First-principles data

a NiSi2 (111)/AlTaO4 (010) stack was studied in r2SCAN+rVV10 (remark: this method failed a lab check: work of separation), where its work of separation equals 0.950 J/m².
ScTi2N2 in Immm was studied in r2SCAN+rVV10, where its work of adhesion to Cu(111) by r2SCAN+rVV10 equals 2.41 J/m², its energy of the interface with Cu(111) by r2SCAN+rVV10 equals 1.27 J/m² and its wetting ratio with Cu(111) by r2SCAN+rVV10 equals 0.65.
Cd3Ru deposited on a-SiO2 was studied in r2SCAN with HSE06 band edges (remark: a learned potential made the glass; doubtful), where its hole barrier equals 5.53 eV.
F-43m GaP(110) on Fd-3m La2Hf2O7(110) was studied in r2SCAN+rVV10 with HSE06 band edges, where its valence offset (film less substrate) equals 2.62 eV and its conduction offset (film less substrate) equals -1.07 eV.